Calculated properties

At the WC level, a neutral Al vacancy (site 1 of 3) in Sr2Zn3InAl4 in P-4m2 (30-atom cell) shows a mean density of states in a window of roughly ±0.4 eV centred on E_F of 0.382 states/eV per atom.
According to vdW-DF2, Y6Lu2O in Fm-3m has a mean density of states in a window of roughly ±0.4 eV centred on E_F of 1.246 states/eV per atom.